DFT results

At the TM level, SnHgS2(11-20) [P-3m1, No. 164] (t_film = 7.3 Å) shows an electron affinity of 3.94 eV. According to DFT-LDA, a hafnium-for-titanium substitution in cubic TiAl3 (1 out of 8) (remark: doubtful: it includes the strain energy of another functional's geometry) has a substitution energy of 0.09 eV. According to MS0, an oxygen-for-nitrogen substitution (next to 6 Mo) in NbMo2CrN4 [P3m1, No. 156] (1 out of 16) (remark: doubtful: it includes the strain energy of another functional's geometry) has a substitution energy of -0.70 eV. At the SG4 level, KNa2GaH6 [Fm-3m] shows a computed band gap of 1.03 eV. At the GGA-PBEsol level, Sb substituting for Bi in MgBi2O6 [P42/mnm] (1 in 8) shows a substitution energy of -2.14 eV. According to GAM, a (101) surface slab of Sc5Cu4Al (slab thickness ca. 13 Å, Miller indices {510} referred to the underlying cubic lattice) has a density of states within about 0.2 eV of the Fermi level of 0.973 states/eV per atom. At the OFR2 level, a neutral antimony-on-gallium antisite defect (site 1 of 6) in InGa6P3Sb4 [Cm, No. 8] (42-site supercell, all Δμ = 0 relative to the elemental phases) (remark: doubtful: it includes the strain energy of another functional's geometry) shows a defect formation energy of 1.49 eV. At the HSE06 hybrid DFT level, the (10-10) surface of La3CrAl3Ge2 [P-62m] (18.6 Å film) shows a density of states within about 0.2 eV of the Fermi level of 0.227 states/eV per atom, a spin polarisation near the Fermi level of -1.64 % and a largest spin moment on one atom of 3.866 μB. At the r2SCAN meta-GGA level, SrNiSi2 [R3m, No. 160] shows a density of states within about 0.4 eV of the Fermi level of 0.319 states/eV per atom. At the rev-vdW-DF2 level, the (001) surface of Au4Cu4Ge [I4/mmm] (3.8 Å film) shows a work function of 5.07 eV. At the HISS level, Hf2AlSi2(100) [Immm, No. 71] (t_film = 9.6 Å) shows a computed band gap of 0.00 eV. At the WC level, NiPdAuZn [Pmmm, No. 47] (remark: doubtful: it includes the strain energy of another functional's geometry) shows an energy of mixing from Ni2AuZn and Pd2AuZn in the P4/mmm structure of 8.321 meV/atom. At the rMS-RPBEl level, MoCrAs4 [Cm, No. 8] shows a density of states within about 0.4 eV of the Fermi level of 0.444 states/eV per atom. According to HSE06 hybrid DFT, a nickel-for-lithium substitution in trigonal LiNbO3 (1 out of 8) has a computed widest gap near the Fermi level of 3.915 eV, a computed gap between filled and empty levels of 0.000 eV, a net spin moment of the cell of 1 μB and a largest spin moment on one atom of 1.688 μB. Experiment gives undoped LiNbO3 (trigonal, R3c) a band gap of 4.2 eV (single crystal). According to r2SCAN+rVV10, a neutral vacancy on the bromine sublattice in RuBr3 [P63/mcm, No. 193] (simulation box of 24 atoms) has a density of states within about 0.4 eV of the Fermi level of 0.707 states/eV per atom. At the GGA-PBEsol level, YPt4Ge [Pmma, No. 51] shows an energy of formation of -0.76 eV/atom.